Li2CaBr4 (lithium calcium bromide) (space group C2/m), (110) face, 8.1 Å film; HSE06 hybrid DFT; electron affinity (EA) 2.19 eV